Calculated properties

1. MgO (Fm-3m), B on Mg's site, charge 0, spin 1/2, about C3v symmetry, nucleus: Mg with 6 O at 2.05 to 2.38 Å, 3.89 Å from the atom with the most spin, mean of 3 alike: PBEsol on HSE06 geometries (remark: the isotropic part lacks core polarization) isotropic part of the ²⁵Mg hyperfine tensor -5.55 MHz, b(²⁵Mg) = (A∥ − a)/2 -0.17 MHz